Computed values

MnRh2Ga [Fm-3m], Ni substituting for Mn, 25% Ni by v2-sregTM => density of states within about 0.4 eV of the Fermi level 0.583 states/eV per atom, spin polarisation near the Fermi level 34.87 %, net spin moment of the cell 15.13 μB, largest spin moment on one atom 3.580 μB
YCo2Ge2 [I4/mmm], (100) surface, 3.9 Å film by r2SCAN meta-GGA => work function 4.38 eV